Calculated properties

| formula | symmetry | case | functional | result |
|---|---|---|---|---|
| Cr2InAs3 | #187 | - | r²SCAN | magnetic moment 0.0 μB per atom |
| CuNiS4 | #14 | - | r²SCAN | density 4.43 g/cm³; energy above competing phases 7 meV/atom; cohesive energy 3.70 eV/atom; states at Fermi level 0.30 per eV per atom |
| PtTe | #131 | - | r²SCAN | density 10.09 g/cm³; cohesive energy 4.29 eV/atom; states at Fermi level 0.086 per eV per atom |
| LaCuTe2 | #14 | NM calculation | r²SCAN | formation energy -1.2 eV per atom |
| InSi3N5 | Cc | - | r²SCAN | computed band gap 3.0 eV |
| Ga2TiO4Se | Pnma | - | r2SCAN+U+rVV10 | magnetic moment 0.0 μB per atom |
| La4CuP4O | #8 | - | r2SCAN+rVV10 | density 5.41 g/cm³; cohesive energy 5.64 eV/atom; states at Fermi level 0.043 per eV per atom |
| Cs10Nb2Pb5Sn4S8 | Cm | - | r2SCAN+rVV10 | formation energy -0.9 eV per atom |
| wurtzite beryllium monoxide | - | - | derived from r2SCAN and from AFQMC on cohesion (with the RPA's size correction) | cohesive energy by AFQMC per volume 0.903 eV/Å³ |
| NbWMn4GaGe | #160 | - | r2SCAN+rVV10 | largest atomic moment 3.27 μB; magnetisation 1.08 T; size of the spin polarisation at Fermi level 11 %; lead of parallel spins over the best other order 112 meV per magnetic atom |
| RbNaCoMnSe3 | C2 | - | r²SCAN | density 3.73 g/cm³; energy above competing phases 40 meV/atom; cohesive energy 3.44 eV/atom |
| Li4NbV2Mo5N12 | #174 | - | r²SCAN | formation energy -0.9 eV per atom |
| Sc3RhO6 | #148 | - | HSE | computed band gap 3.9 eV |
| AuMoN | #11 | - | r²SCAN | formation energy -0.3 eV per atom |
| Na2V2(PO4)(SO4)F3 | #22 | - | r2SCAN+U | density 3.02 g/cm³; energy above competing phases 6 meV/atom |
| BaFeTe3 | C2 | - | r²SCAN | largest atomic moment 3.24 μB; magnetisation 0.00 T; lead of parallel spins over the best other order -69 meV per magnetic atom |
| WFe2 Laves phase | - | (21-30) face | r²SCAN | work function 4.3 eV |
| Hf2ON2 | #12 | - | HSE | computed band gap 3.3 eV |
| YRuVO6 | #7 | - | r²SCAN | density 5.09 g/cm³; energy above competing phases 63 meV/atom; cohesive energy 6.10 eV/atom; states at Fermi level 0.11 per eV per atom |
| Na3Ni7Al6O24 | #38 | - | r²SCAN | volume 11 Å³ per atom |
| Mg2MnAl2V3O2(PO4)4(OH)F | #1 | - | r2SCAN+U | density 3.18 g/cm³; energy above competing phases 160 meV/atom |
| ScTiOsO6 | #1 | - | r2SCAN+U | density 6.47 g/cm³; energy above competing phases 138 meV/atom |
| ilmenite silver metaantimonate | #148 | - | r²SCAN | electronic permittivity by r2SCAN 4.31 |
| CuHfO3 | Cc | - | r²SCAN | density 8.43 g/cm³; energy above competing phases 139 meV/atom; cohesive energy 6.21 eV/atom |